First-principles data

compound & symmetry & method & bulk modulus B [GPa] \\
\hline
Ca$_{13}$Y$_{6}$F$_{43}$ & R3 & r²SCAN & 91 \\
antiperovskite Er$_{3}$AlC & - & r²SCAN & 90 \\